r2SCAN+rVV10 predicts that C16H22ORu (P-1) has an energy spacing of the two uppermost valence bands of 0.00 eV.

r2SCAN shifted to the HSE06 gap gives Na2HgO2 (#139) a direct absorption edge (α = 1 μm⁻¹) of 3.75 eV, a theoretical absorption onset relative to the band gap of 0.80 eV, a direct absorption edge (α = 10 μm⁻¹) of 4.11 eV, a linear absorption coefficient (direct transitions, 589 nm) of 0.00 per μm and a theoretical maximum power conversion efficiency of a 0.5 μm thick solar cell from direct absorption of 0.9 %.